## KN$_{3}$ (C2/m)
DFT (r2SCAN) results
energy above the lowest-energy combination of other phases: 23 meV per atom

## InThNSe$_{2}$ (P2$_{1}$/m)
DFT (r2SCAN) results
energy above the lowest-energy combination of other phases: 8 meV per atom